Simulation summary

KSr₂YPtZn₃ [Cm, no. 8] by r²SCAN+rVV10 → elongation of the Wulff polyhedron 1.01, equilibrium crystal shape (ECS) flatness 2.98, fractional area of the dominant set of symmetry-equivalent faces on the Wulff polyhedron 56 %, weighted surface energy of the Wulff shape 0.46 J/m², E_f of a 5 nm nanoparticle -0.307 eV per atom, equilibrium morphology sphericity 0.77
beryllium nickel aluminum oxide BeNiAl₄O₈ [P6₃mc, no. 186], (11-20) slab by r²SCAN+U → ionization potential 6.75 eV
S4O11 [P1] by HSE06 → calculated bandgap 4.47 eV
cerium phosphate (CePO₄) [P6₂22, no. 180] by r²SCAN+U → D_calc 4.08 g cm⁻³, formation energy with respect to competing phases 30 meV atom⁻¹; vs observed: density = 4.19 g/cm³ (hexagonal)
niobium tungsten molybdenum oxide Nb₂WMo₂O₁₄ [Cm, no. 8] by r²SCAN+rVV10 → bulk modulus B0 88 GPa
Cu₈Cd₇PdAl₈S₂₄ [P1, no. 1] by r²SCANh → site magnetic moment (max.) 0.77 μ_B, magnetic polarization J 0.02 T
cesium oxalate (Cs₂C₂O₄) [Pbam, no. 55], (111) slab by r2SCAN → E_surf 0.19 J/m²
hafnium tantalum nitride HfTa₂N₅ [Cmcm, no. 63], (110) slab by r2SCAN → E_surf 0.37 J/m²
Sr₄LaAsSe₄ [I4/m, no. 87] by r²SCAN+rVV10 → D_calc 4.83 g cm⁻³, formation energy with respect to competing phases 42 meV atom⁻¹, E_coh 4.82 eV per atom
Rb2Na [P63/mmc], (21-30) surface by r²SCAN+rVV10 → work function 2.11 eV
Ni3Ge2Si [P21/c] by PBEsol → D_calc 7.63 g cm⁻³, formation energy with respect to competing phases 11 meV atom⁻¹, DOS at the Fermi level 0.28 per eV per atom
scandium titanium nitride ScTiN [F-43m, no. 216] by r2SCAN → E_form -1.37 eV per atom
Cu₃Ga₃Te₄Se₂ [C2, no. 5] by the study of doping limits (r²SCAN+rVV10, against HSE06's band edges) → n-type doping limit (E_CBM − EF) 0.69 eV, p-type Fermi-level pinning energy above the valence-band maximum -0.30 eV
yttrium zirconium tantalum carbide Y₄Zr₃Ta₄C₈ [C2/m, no. 12] by r2SCAN → magnetic moment 0.00 μB per atom
Mn₂FeRu₅ intermetallic [Amm2, no. 38] by r2SCAN → site magnetic moment (max.) 3.37 μ_B, magnetic polarization J 0.11 T, spin polarization ratio at the Fermi energy (absolute value) 3 %, E(lowest non-FM order) − E(FM) -200 meV per magnetic atom
CsIr(SO₄)₂ [C2/m, no. 12] by HSE06 → magnetic moment 0.00 μB per atom
potassium mercury sulfide K₂Hg₃S₄ [Pbcn, no. 60] by r²SCAN+rVV10 → cell volume per atom 26.1 Å³/atom
calcium magnesium cadmium sulfide Ca₂MgCdS₄ [P2/m, no. 10] by r²SCAN+rVV10 → E_form -1.83 eV per atom
magnesium tin sulfide MgSnS₂ [P2₁/m, no. 11] by HSE06+D3 → cell volume per atom 19.9 Å³/atom
Sr2Ca3O(O2)4 [C2/m] by r2SCAN → magnetic moment 0.00 μB per atom
Tl₂Ru₂O₇ pyrochlore by r2SCAN → E_form -1.04 eV per atom
sodium nickel aluminum oxide NaNi₂AlO₆ [Cmcm, no. 63], (001) slab, ISPIN = 1 by r²SCAN+U+rVV10 → E_surf 0.57 J/m²
TlZnOF₃ [Pmn2₁, no. 31] by r²SCAN+rVV10 → cell volume per atom 13.2 Å³/atom
Cr₈Ni₃Al intermetallic [C2/m, no. 12] by r2SCAN → D_calc 6.94 g cm⁻³, formation energy with respect to competing phases 88 meV atom⁻¹, E_coh 3.84 eV per atom, DOS at the Fermi level 0.44 per eV per atom